Calculated properties

Within r²SCAN+rVV10, monoclinic Mg2(CH2O2N)(BO3) [P2_1] is found to have a ΔHf of -1.93 eV per atom.
orthorhombic VO5P [Cmcm] was studied in TASK, where its calculated direct–fundamental bandgap difference (TASK) equals 0.01 eV.
Within r²SCAN+U, orthorhombic TiHfAuO5 [Cmmm] is found to have a volume of 12.8 Å^3/atom.
tetragonal CdHgMg2Te4 [I-4] was studied in r²SCAN+rVV10, where its bulk modulus B0 equals 40 GPa.
Within r2SCAN, a (10-10) slab of rhombohedral Fe5Nb2Zr [R3m] is found to have a specific surface energy of 2.54 J/m².
ZnBe3Se4 [P-43m] was studied in r2SCAN, where its modulus of elasticity in shear equals 47 GPa and its E-modulus equals 117 GPa.
Within HSE06, monoclinic GeReSeS2 [P2_1/c] is found to have a calculated VBM–CBM gap of 0.92 eV.
A (1 1 2) slab of orthorhombic NbSi [Cmcm] was studied in r2SCAN, where its E_vac − EF equals 4.14 eV.
cubic RuRaO3 [Pm-3m] was studied in r2SCAN, where its net spin moment equals 0.46 μ_B/atom.
monoclinic TaAgSb2S6 [P2_1/c] was studied in r²SCAN+rVV10, where its volume equals 22.7 Å^3/atom.
Within r2SCAN, K2MgNbTe4 [I-42m] is found to have a net spin moment of 0.12 μ_B/atom.
suolunite (Ca2Si2O5(OH)2·H2O) [Fdd2] was studied in r2SCAN, where its modulus of elasticity in shear equals 44 GPa and its E-modulus equals 108 GPa.
orthorhombic Ni3La4Ca2N6 [Immm] was studied in r2SCAN, where its volume equals 16.6 Å^3/atom.
orthorhombic Al4Mn4WTaSi8 [Cmmm] was studied in r2SCAN, where its calculated VBM–CBM gap equals 0.00 eV.
Within r²SCAN+rVV10, trigonal MoNbGaO7 [P3m1] is found to have a volumetric mass density of 4.19 g/cm3, a decomposition energy (negative if stable) of 209 meV per atom and a cohesive energy (E_coh) of 5.78 eV per atom.
tetragonal NbIn3S6 [I-4m2] was studied in r²SCAN+rVV10, where its ΔHf equals -0.90 eV per atom.
Within HSE06, Ba4TiIr2O12 [R-3m] is found to have a calculated lowest direct bandgap of 1.88 eV.
Within r2SCAN, bcc Cr is found to have a highest magnetic moment on any atom of 2.51 μB, a net magnetization of 0.00 T, an absolute spin polarisation at the Fermi level of 0.00 % and an E(lowest non-FM order) − E(FM) of -260.3 meV per magnetic atom. Experimentally, it has an ordered moment of 0.4 μB (bcc, for Cr, approximate value).
CdCoMn2Ti2O8 [Imm2] was studied in r²SCAN+U, where its volume equals 11.8 Å^3/atom.
Within r2SCAN, Co4GeSi [Pbam] is found to have a ΔHf of -0.14 eV per atom.
hexagonal Ir4B [P6_3/mmc] was studied in r2SCAN, where its volumetric mass density equals 20.26 g/cm3, its decomposition energy (negative if stable) equals 40 meV per atom, its cohesive energy (E_coh) equals 7.02 eV per atom and its DOS(EF) equals 0.62 per eV per atom.
triclinic V2LiC21S4 [P1] (double counting: fixed, bands: r2scan, kelvin: 600) was studied in r²SCAN+DMFT at 600 K with a fixed double counting, paramagnetic, where its DMFT gap in the paramagnetic phase equals 0.0 eV.
tetragonal RhFe2Ta [P4/nmm] was studied in r2SCAN, where its volume equals 13.7 Å^3/atom.
Within r2SCAN, hexagonal Rh2Co [P6_3/mmc] is found to have a bulk modulus B0 of 249 GPa.
orthorhombic Pd2CuRb2S4 [Fmmm] was studied in r²SCAN+rVV10, where its E(lowest collinear) − E(spin spiral) equals 0.0 meV per magnetic atom, its proportion of the spin-twist energy penalty cancelled by competing interactions equals 50 %, its deviation from collinearity of the nearest mutually rotated spins in the spin spiral equals 0.00 deg and its twist rate of the spin spiral equals 0 ° per nm.
NiV2O6 [P-1] was studied in r²SCAN+U (remark: the magnetic order is undecided), where its net spin moment equals 0.22 μ_B/atom.
orthorhombic Al2GaScO6 [Pna2_1] was studied in G0W0 with the Bethe-Salpeter equation (from r²SCAN), where its calculated Eg^opt (G0W0+BSE) equals 6.23 eV, its lowest direct exciton energy (G0W0+BSE) equals 6.23 eV and its calculated exciton binding energy included in the optical gap equals 0.77 eV.
Within r²SCAN+rVV10, triclinic Cu9Ge7Mo4Te20 [P-1] (non-spin-polarized) is found to have a volumetric mass density of 6.47 g/cm3, a cohesive energy (E_coh) of 3.60 eV per atom and a DOS(EF) of 0.138 per eV per atom.
rhombohedral PdMnF4 [R-3] was studied in r²SCAN+U, where its volumetric mass density equals 5.34 g/cm3 and its decomposition energy (negative if stable) equals 22 meV per atom.
monoclinic Ni2SrNa2O6 [C2/c] was studied in r²SCAN+U, where its net spin moment equals 0.36 μ_B/atom.
monoclinic V4Nb2O9 [Cc] was studied in HSE06, where its ΔHf equals -2.60 eV per atom.
LaGeNbSe5 [P-1] was studied in r²SCAN+rVV10 (remark: the magnetic order is undecided), where its net spin moment equals 0.11 μ_B/atom.